LDA predicts that a 2D slab of Ga₆Te₂SSe₃ (remark: doubtful) has an ionization energy of 5.76 eV.
PBE predicts that the (100) surface plane of TiSiO₄ (titanium orthosilicate) (space group Pmn2₁, #31) (4.2 Å film) has an ionization energy of 6.63 eV.
r²SCAN predicts that the (110) surface plane of ZrSiO₄ (zirconium silicate) (space group I4₁/amd, #141) (4.7 Å film) has an ionization energy of 8.09 eV.
r2SCAN+D3(BJ)-ATM predicts that a (100)-oriented orthorhombic magnesium germanium nitride surface (8.3 Å film) has an ionization energy of 5.01 eV.